First-principles data

Q: What does DFT-PBEsol give for Cr2RhN [R3m]?
A: The bulk modulus is 308 GPa.

Task: estimate the PET-MAD-S 1.6 (machine-learned potential) result for Al4AuPd3Ca4Ge4 [R3m, no. 160].
Answer: bulk modulus 68 GPa

Task: estimate the DFT-r2SCAN result for NiPtSi2 [Pmn21].
Answer: bulk modulus 183 GPa

Q: What does DFT-PBEsol give for Pd2Ru2SbAs [P-4m2, no. 115]?
A: The bulk modulus is 182 GPa.

Task: estimate the MACE-MPA-0 (machine-learned potential) result for BaSrY2O5 [Cm].
Answer: bulk modulus 97 GPa

Q: What does PET-OMAD-S (machine-learned potential) give for BiIn2Pd4Zr4Sb [I-4, no. 82]?
A: The bulk modulus is 118 GPa.

Q: What does PET-MAD-S 1.6 (machine-learned potential) give for BaRa3F8 [Pm-3m]?
A: The bulk modulus is 54 GPa.

Q: What does DFT-PBEsol give for Bi3PtBa [Pmn21, no. 31]?
A: The bulk modulus is 57 GPa.

Q: What does DFT-PBEsol give for PdRu4Si5 [P4/mmm, no. 123]?
A: The bulk modulus is 251 GPa.

Task: estimate the DFT-r2SCAN result for TiZrAs2 [P-3m1, no. 164].
Answer: bulk modulus 125 GPa

Task: estimate the MACE-MPA-0 (machine-learned potential) result for TiCuAu8 [C2/m].
Answer: bulk modulus 136 GPa

Q: What does DFT-PBEsol give for CoIrTa4 [P4/mcc, no. 124]?
A: The bulk modulus is 249 GPa.

Task: estimate the DFT-PBEsol result for La5Y3S8 [R-3m].
Answer: bulk modulus 94 GPa

Task: estimate the PET-MAD-S 1.6 (machine-learned potential) result for TaTiNb16 [C2/m].
Answer: bulk modulus 110 GPa

Q: What does DFT-PBEsol give for Pt3PdTe7Se [P1, no. 1] (remark: doubtful: differences from other cells or methods may come from unequal k-meshes, smearings or other settings)?
A: The bulk modulus is 105 GPa.

Task: estimate the PET-OMAD-S (machine-learned potential) result for LaRh6Sn4 [P-6m2].
Answer: bulk modulus 157 GPa

Task: estimate the DFT-PBEsol result for ZnLaSi [I-4m2, no. 119].
Answer: bulk modulus 83 GPa

Q: What does SevenNet-0 (machine-learned potential) give for BiBa4Li4Sb3 [I4mm, no. 107]?
A: The bulk modulus is 33 GPa.

Q: What does EAM (force field) give for AlCuAg [P21/m, no. 11]?
A: The bulk modulus is 111 GPa.

Q: What does PET-OMat-S (machine-learned potential) give for Rh4Ti3HfSi4 [Pm, no. 6]?
A: The bulk modulus is 181 GPa.

Q: What does DFT-r2SCAN give for TaCrGe [P-62m]?
A: The bulk modulus is 224 GPa.

Task: estimate the DFT-PBEsol result for Ni3Ti5 [Im-3m, no. 229].
Answer: bulk modulus 154 GPa

Q: What does PET-OMAD-S (machine-learned potential) give for Sn6AuPd3 [R-3m, no. 166]?
A: The bulk modulus is 89 GPa.

Task: estimate the DFT-PBEsol result for SnGe4C [Cm, no. 8].
Answer: bulk modulus 79 GPa

Task: estimate the PET-OMAD-S (machine-learned potential) result for WNb2SiGe5 [C2, no. 5].
Answer: bulk modulus 162 GPa

Q: What does PET-OMat-S+D3(BJ) (machine-learned potential) give for WMo4Se10 [Cm]?
A: The bulk modulus is 55 GPa.

Q: What does N12 give for PbScBa6O2 [Fm-3m, no. 225]?
A: The bulk modulus is 30 GPa.

Task: estimate the PET-OMat-S (machine-learned potential) result for Sc3Y3P2As3Sb [Cm, no. 8].
Answer: bulk modulus 76 GPa

Q: What does DFT-PBEsol give for LiNaCs2TeSe [I212121, no. 24]?
A: The bulk modulus is 18 GPa.

Task: estimate the PET-OMAD-S+D3(BJ) (machine-learned potential) result for GaIn2AlTeSeS2 [Pm, no. 6].
Answer: bulk modulus 41 GPa

Q: What does PET-OMat-S (machine-learned potential) give for Ni4Zr2HfGe2Si2 [Immm, no. 71]?
A: The bulk modulus is 157 GPa.

Task: estimate the PET-OMat-S (machine-learned potential) result for Pt8Ta [I4/mmm, no. 139].
Answer: bulk modulus 246 GPa